rhombohedral Cu3Ni3S8 [R-3m] by r²SCAN => magnetic moment per atom 0.11 μB/atom